[r2SCAN+rVV10] Cs3Sm2DySe6 (C2/m, no. 12): conduction-band effective mass along a = 0.43 m₀, electron effective mass along [010] = 0.44 m₀, electron effective mass perpendicular to the ab plane = 0.58 m₀
[r2SCAN+rVV10] CdAl4Sb4S (R3m, no. 160): me* (∥ ab) = 0.25 m₀, electron effective mass along [001] = 0.16 m₀
[r2SCAN+U+rVV10] CsKCoBr4 (P2_1/m, no. 11): electron m* at 8° relative to the c axis = 42 m₀
[r2SCAN+U] NaCaMn3Si5O14(OH) (P-1, no. 2): electron mass 11° off the [1−1−1] direction = 0.44 m₀, electron mass 24° off the [1−11] direction = 0.45 m₀, electron mass 6° off the [110] direction = 0.47 m₀